formula  symmetry  experiment  functional  result
zinc-blende GaAs  F-43m  bulk modulus = 75.4 GPa (298 K, adiabatic)  PBEsol, Reuss's bound at 300 K  Reuss bulk modulus at 300 K by PBEsol 67.5 GPa
(001) CaIr4Si3 surface  P4/mmm  -  r²SCAN  work function 2.0 eV
TiSnO4  Cmm2  -  r2SCAN+rVV10  energy of formation -2.6 eV/atom
layered monoclinic germanium diselenide  -  -  AMSET (on r2SCAN's bands)  mobility of electrons in the photodiode 19.5 cm²/(V s); mobility of holes in the photodiode 9.6 cm²/(V s)
barium indate  Ima2  -  r²SCAN  static permittivity 14
C3H8ON2F  P1  -  HSE06+D3  energy of formation -0.6 eV/atom
sodium orthovanadate  Pmn21  -  r2SCAN+rVV10  shear modulus 16 GPa; Young's modulus 45 GPa
(20-21) Fe6Si2B surface  P-62m  -  r²SCAN  surface energy 2.3 J/m2